Simulation summary

With rVV10, we obtain for a nanosheet of monoclinic Ni₂TaTe₃ (P2₁/m) (1 layer) a formation energy of -0.18 eV/atom.
Calculations on orthorhombic Na₃H₂I (Immm) with MACE-MPA-0 (machine-learned potential) yield a formation energy of -0.63 eV/atom.
With PBEsol, we obtain for orthorhombic ZnMgSrBaN (Pmmm) a formation energy of -0.31 eV/atom.
With PET-OMat-S (machine-learned potential), we obtain for monoclinic AlInBAs₃ (Pm) a formation energy of -0.03 eV/atom.
Calculations on tetragonal Pt₃Ni₃Fe₄V₂ (I4/mmm) with r2SCAN (remark: doubtful: it includes the strain energy of another functional's geometry) yield a formation energy of -0.29 eV/atom.
Calculations on tetragonal Zn₂MgSSe₂ (I-4m2) with r²SCAN+SOC (remark: doubtful: it includes the strain energy of another functional's geometry) yield a formation energy of -1.08 eV/atom.
With r2SCAN, we obtain for orthorhombic RuHfSi (Pnma) a formation energy of -0.97 eV/atom.
With LDA, we obtain for hexagonal In₃AgRh₂Y₃ (P-62m) (remark: doubtful: it includes the strain energy of another functional's geometry) a formation energy of -0.69 eV/atom.
With PET-OMat-S (machine-learned potential), we obtain for orthorhombic Au₄Pd₃Y (Immm) a formation energy of -0.49 eV/atom.
With LDA, we obtain for orthorhombic B₄AlP₃As₂ (Imm2) a formation energy of -0.20 eV/atom.
Calculations on tetragonal Al₃NiRhPt (I4/mmm) with HSE06 yield a formation energy of -1.05 eV/atom.
With r2SCAN, we obtain for Ca4Mg4Si3Ge (I4mm) a formation energy of -0.52 eV/atom.
Calculations on tetragonal AlNi₄Ta₂Ge₅ (I4/mmm) with BEEF-vdW yield a formation energy of -0.08 eV/atom.
Calculations on Hf10Ga6N (P-31m) with r2SCAN yield a formation energy of -0.72 eV/atom.
Calculations on BaMn3As3 (P63/m) with r2SCAN (remark: doubtful: it relaxed to a cell whose proportions differ from the given one's by over 8%) yield a formation energy of -0.70 eV/atom.
Calculations on rhombohedral AlRu₄Ta₂Ti (R-3m) with rMS-RPBEl (remark: doubtful: it includes the strain energy of another functional's geometry) yield a formation energy of -0.68 eV/atom.
With r2SCAN, we obtain for monoclinic PtIr₂Co₃Ti₂ (C2/m) a formation energy of -0.45 eV/atom.
Calculations on Sr2Pt2Al3 (C2/m) with BEEF-vdW (remark: doubtful: it includes the strain energy of another functional's geometry) yield a formation energy of -0.78 eV/atom.
With HSE06, we obtain for orthorhombic Y₂Se₂Te (Immm) a formation energy of -2.01 eV/atom.
Calculations on a sheet of SnWMoS6 (Cm) (1 layer) with r²SCAN+D3(BJ) yield a formation energy of -0.57 eV/atom.
Calculations on tetragonal In₂AuPt₁₁Sc₂ (I4/mmm) with PET-OMAD-S (machine-learned potential) yield a formation energy of -0.69 eV/atom.
Calculations on trigonal Sn₂BaTe₃ (P-3m1) with r2SCAN (remark: doubtful: it includes the strain energy of another functional's geometry) yield a formation energy of -0.81 eV/atom.
Calculations on orthorhombic AlZn₅Cu₆ (Cmmm) with PBEsol yield a formation energy of -0.13 eV/atom.
With PET-MAD-S 1.6 (machine-learned potential), we obtain for cubic ZnCuLaMg (F-43m) a formation energy of -0.26 eV/atom.
Calculations on TaMo (P4mm) with PBEsol yield a formation energy of -0.16 eV/atom.
Calculations on tetragonal Ru₃Nb₅ (P4/mmm) with MS-B86bl (remark: doubtful: it includes the strain energy of another functional's geometry) yield a formation energy of -0.19 eV/atom.
Calculations on cubic Al₂IrV (Fm-3m) with r²SCAN-L (remark: doubtful: it includes the strain energy of another functional's geometry) yield a formation energy of -0.69 eV/atom.
Calculations on monoclinic IrSbP (P2₁/c) with r2SCAN yield a formation energy of -0.65 eV/atom.
With AM05, we obtain for monoclinic PbGaZn₄Ag₂Ba₂ (C2) (remark: doubtful: it includes the strain energy of another functional's geometry) a formation energy of -0.19 eV/atom.
With PBEsol, we obtain for monoclinic ordered PbSnSe₀.₅Te₀.₂₅S₁.₂₅ (Pm) a formation energy of -0.46 eV/atom.
Calculations on tetragonal Co₆TaZrSc₄ (I4/mmm) with LDA (remark: doubtful: it includes the strain energy of another functional's geometry) yield a formation energy of -0.32 eV/atom.
Calculations on orthorhombic Nb₄Ta₅ (Fmmm) with PET-MAD-S 1.6 (machine-learned potential) yield a formation energy of 0.00 eV/atom.